First-principles data

low-density a-InGaZnO4 model with ρ = 4.75 g·cm⁻³, Zn atom (bonded to 4 O; 3.82 Å from the defect) at an O vacancy holding two H (charge 0; as two H on metals; the missing O was bonded to 2 In and 1 Ga; nearest metals Ga at 1.9 Å, In at 2.3 Å, In at 2.3 Å, In at 3.5 Å and Zn at 4.0 Å) / HSE06 on r2SCAN geometries (remark: such values missed their lab check; a learned potential made the glass) / ⁶⁷Zn quadrupole coupling C_Q (eQV_zz/h) 22.5 MHz
amorphous In-Ga-Zn-O (In:Ga:Zn = 1:3:6), Zn atom (bonded to 4 O; to 5 O without the defect; 3.91 Å from the defect) at interstitial H (charge -1; as a hydroxyl; nearest metals Zn at 2.4 Å, Zn at 2.4 Å, In at 2.6 Å, Zn at 2.7 Å and Zn at 2.7 Å) / HSE06 on r2SCAN geometries (remark: such values missed their lab check; a learned potential made the glass; metals trap two of the electrons, and in HSE06 such forms are almost never as stable as charge +1) / ⁶⁷Zn quadrupole coupling C_Q (eQV_zz/h) 18.5 MHz
amorphous In-Ga-Zn-O (In:Ga:Zn = 1:1:4), Zn atom (bonded to 3 O and 1 H; to 4 O without the defect; 1.96 Å from the defect) at an O vacancy holding two H (charge 0; as two H on metals; the missing O was bonded to 1 Ga and 2 Zn; nearest metals Zn at 1.8 Å, Zn at 1.9 Å, Ga at 2.4 Å, Zn at 3.3 Å and Ga at 3.3 Å) / HSE06 on r2SCAN geometries (remark: such values missed their lab check; a learned potential made the glass) / ⁶⁷Zn quadrupole coupling C_Q (eQV_zz/h) 41.2 MHz